crystal  symmetry  system  theory  remark  result
tetragonal PdNi2Zn3  P4/mmm  (110) face, 7.8 Å film  PBEsol  doubtful  DOS within ~0.2 eV of EF 0.608 states/eV per atom
triclinic Hf8CN5  P1  N-site O (site 4 of 5), 1 in 10  r²SCAN+rVV10  -  DOS within ~0.4 eV of EF 0.430 states/eV per atom
TiP2O6F2  P-3m1  sheet, 1 layer  HSE06+D3  -  theoretical band gap 4.2 eV
monoclinic Fe4As4SbP3  Cm  -  MS0  doubtful  directionally averaged hole effective mass (harmonic mean) 0.559 m_e
rhombohedral Ni3Si4  R-3m  (11-20) face, 7.2 Å film  r2SCAN  -  DOS within ~0.2 eV of EF 0.403 states/eV per atom
hexagonal Sc2SbBi  P63/mmc  Sc-site Cd, 1 in 16  PBEsol  -  DOS within ~0.4 eV of EF 0.297 states/eV per atom
InGa3PAs3  R3m  -  r2SCAN  -  lattice parameter along the a axis 4.045 Å; c 39.81 Å
orthorhombic Ta4Cr3  Cmmm  -  r²SCAN+SOC  -  DOS within ~0.4 eV of EF 0.777 states/eV per atom
orthorhombic La2Cu2O5  Pbam  -  PBEsol+DMFT  -  largest long-lived d-shell local moment in the paramagnetic state 0.777 μ_B; maximum short-time (τ = 0) d-shell moment 0.920 μ_B
orthorhombic CaScHf2N4  Imma  (110) face, 11.4 Å film  MS0  -  E_vac − EF 1.8 eV
monoclinic W5Si3  C2/c  W-site In (6-fold site), 1 in 20  HSE06  -  energy of substitution 3.2 eV
Ni6In2N  Fm-3m  (111) surface, 17.3 Å film  LDA  -  DOS within ~0.2 eV of EF 0.753 states/eV per atom
orthorhombic Cu3AsSe4  Pmn21  neutral Se interstitial, 32-atom cell  SCAN+rVV10  -  DOS within ~0.4 eV of EF 0.382 states/eV per atom
tetragonal Ti2Pt2GaSb  I-42d  -  rev-vdW-DF2  doubtful: it includes the strain energy of another functional's geometry  E_form -0.8 eV per atom
tetragonal VPd2Ag  P4/mmm  (110) face, 5.9 Å film  PBEsol  -  DOS within ~0.2 eV of EF 0.936 states/eV per atom
rhombohedral Y2InP  R-3m  (11-20) face, 3.9 Å film  r²SCAN+SOC  -  surface energy per unit area 1.2 J m⁻²